Crystal  Space group  Functional  f-electron excitation energy to the unoccupied bands in the Hubbard-I approximation [eV]
EuSb2O4I  P4/mmm  PBEsol  7.8
CsSmZnTe$_3$  Cmcm, #63  PBEsol  6.8
ytterbium vanadate  Cmcm, #63  PBEsol  7.2
Ba2EuSbO6  I4/m  PBEsol  8.1
EuTaO4  C2/c  PBEsol  8.3
Li$_2$CeAs$_2$  P-3m1, #164  PBEsol  1.1
Sm$_5$NiBi$_3$  P6$_3$/mcm, #193  PBEsol  5.2
Sm$_2$Mg$_3$Os  P4/mmm, #123  PBEsol  5.1